{"compound": "RuSbTe", "space_group": "P21", "system": "99Ru Mössbauer spectrum", "method": "r2SCAN", "⟨δ⟩ relative to Ru metal [mm/s]": -0.55}
{"compound": "monoclinic SrBi₃Ru₄O₁₄", "space_group": "C2", "system": "99Ru Mössbauer spectrum", "method": "r2SCAN", "⟨δ⟩ relative to Ru metal [mm/s]": -0.25}
{"compound": "Y4ScRu5", "space_group": "P4/mmm", "system": "99Ru Mössbauer spectrum", "method": "r2SCAN", "⟨δ⟩ relative to Ru metal [mm/s]": -0.19}
{"compound": "tetragonal Ca₂CoRu₃Si₄", "space_group": "P4̄m2", "system": "99Ru Mössbauer spectrum", "method": "r2SCAN", "⟨δ⟩ relative to Ru metal [mm/s]": -0.26}
{"compound": "tetragonal Mg₂Ru₅SiB₂", "space_group": "P4/mbm", "system": "99Ru Mössbauer spectrum", "method": "r2SCAN", "⟨δ⟩ relative to Ru metal [mm/s]": -0.30}
{"compound": "orthorhombic Y₂NbRu₃", "space_group": "Cmmm", "system": "99Ru Mössbauer spectrum", "method": "r2SCAN", "⟨δ⟩ relative to Ru metal [mm/s]": -0.10}
{"compound": "orthorhombic Ta₃Ru₄Ge", "space_group": "Pmmm", "system": "99Ru Mössbauer spectrum", "method": "r2SCAN", "⟨δ⟩ relative to Ru metal [mm/s]": -0.17}
{"compound": "orthorhombic V₂Ru₃Pt₃", "space_group": "Pmmm", "system": "99Ru Mössbauer spectrum", "method": "r2SCAN", "⟨δ⟩ relative to Ru metal [mm/s]": -0.12}
{"compound": "cubic Yb₄Ru₇Sb₆", "space_group": "Im3̄m", "system": "99Ru Mössbauer spectrum", "method": "r2SCAN", "⟨δ⟩ relative to Ru metal [mm/s]": -0.53}
{"compound": "Sc2Ru3Al2", "space_group": "C2/m", "system": "99Ru Mössbauer spectrum", "method": "r2SCAN", "⟨δ⟩ relative to Ru metal [mm/s]": -0.20}
{"compound": "orthorhombic ScTa₅Ru₆", "space_group": "Cmmm", "system": "99Ru Mössbauer spectrum", "method": "r2SCAN", "⟨δ⟩ relative to Ru metal [mm/s]": -0.03}
{"compound": "FeRu2Ir", "space_group": "Pnma", "system": "99Ru Mössbauer spectrum", "method": "r2SCAN", "⟨δ⟩ relative to Ru metal [mm/s]": -0.06}
{"compound": "hexagonal MoRu₃", "space_group": "P6̄m2", "system": "99Ru Mössbauer spectrum", "method": "r2SCAN", "⟨δ⟩ relative to Ru metal [mm/s]": 0.03}
{"compound": "La2Ru12P7", "space_group": "P-6", "system": "99Ru Mössbauer spectrum", "method": "r2SCAN", "⟨δ⟩ relative to Ru metal [mm/s]": -0.44}
{"compound": "tetragonal NbRu₅Ga₄", "space_group": "P4/mmm", "system": "99Ru Mössbauer spectrum", "method": "r2SCAN", "⟨δ⟩ relative to Ru metal [mm/s]": -0.47}
{"compound": "tetragonal MgNb₂Ru₃", "space_group": "P4/mmm", "system": "99Ru Mössbauer spectrum", "method": "r2SCAN", "⟨δ⟩ relative to Ru metal [mm/s]": -0.09}
{"compound": "tetragonal Nb₂VRu₉", "space_group": "P4/mmm", "system": "99Ru Mössbauer spectrum", "method": "r2SCAN", "⟨δ⟩ relative to Ru metal [mm/s]": 0.06}
{"compound": "tetragonal Sc₅NiRu₄", "space_group": "P4/mmm", "system": "99Ru Mössbauer spectrum", "method": "r2SCAN", "⟨δ⟩ relative to Ru metal [mm/s]": -0.11}
{"compound": "rhombohedral Hf₃Ru₄Sb", "space_group": "R3̄m", "system": "99Ru Mössbauer spectrum", "method": "r2SCAN", "⟨δ⟩ relative to Ru metal [mm/s]": -0.37}
{"compound": "orthorhombic Fe₂Ru₃Ir₇", "space_group": "Fmmm", "system": "99Ru Mössbauer spectrum", "method": "r2SCAN", "⟨δ⟩ relative to Ru metal [mm/s]": -0.17}
{"compound": "rhombohedral Zr₂Ru₃Sb₂", "space_group": "R3m", "system": "99Ru Mössbauer spectrum", "method": "r2SCAN", "⟨δ⟩ relative to Ru metal [mm/s]": -0.54}
{"compound": "orthorhombic Er₂Ru₃Si₅", "space_group": "Ibam", "system": "99Ru Mössbauer spectrum", "method": "r2SCAN", "⟨δ⟩ relative to Ru metal [mm/s]": -0.26}
{"compound": "triclinic Ru₃Al₂Si₃", "space_group": "P1̄", "system": "99Ru Mössbauer spectrum", "method": "r2SCAN", "⟨δ⟩ relative to Ru metal [mm/s]": -0.35}
{"compound": "CrMnRu4", "space_group": "Amm2", "system": "99Ru Mössbauer spectrum", "method": "r2SCAN", "⟨δ⟩ relative to Ru metal [mm/s]": 0.04}
{"compound": "tetragonal YbZr₂Ru₃", "space_group": "P4/mmm", "system": "99Ru Mössbauer spectrum", "method": "r2SCAN", "⟨δ⟩ relative to Ru metal [mm/s]": -0.10}
{"compound": "La2Ru5Ga9", "space_group": "I4/mmm", "system": "99Ru Mössbauer spectrum", "method": "r2SCAN", "⟨δ⟩ relative to Ru metal [mm/s]": -0.56}
{"compound": "orthorhombic Ru₆ZnSi₅", "space_group": "Immm", "system": "99Ru Mössbauer spectrum", "method": "r2SCAN", "⟨δ⟩ relative to Ru metal [mm/s]": -0.46}
{"compound": "Sc5Ru4Al", "space_group": "P4/mmm", "system": "99Ru Mössbauer spectrum", "method": "r2SCAN", "⟨δ⟩ relative to Ru metal [mm/s]": -0.11}
{"compound": "orthorhombic Zr₃NbRu₄", "space_group": "Pmmm", "system": "99Ru Mössbauer spectrum", "method": "r2SCAN", "⟨δ⟩ relative to Ru metal [mm/s]": -0.03}
{"compound": "tetragonal Ca₂CoRu₃B₄", "space_group": "P4̄m2", "system": "99Ru Mössbauer spectrum", "method": "r2SCAN", "⟨δ⟩ relative to Ru metal [mm/s]": -0.02}
{"compound": "tetragonal TaRu₃Al₂", "space_group": "P4/mmm", "system": "99Ru Mössbauer spectrum", "method": "r2SCAN", "⟨δ⟩ relative to Ru metal [mm/s]": -0.29}
{"compound": "orthorhombic Y₆Ru₂Bi", "space_group": "Immm", "system": "99Ru Mössbauer spectrum", "method": "r2SCAN", "⟨δ⟩ relative to Ru metal [mm/s]": 0.16}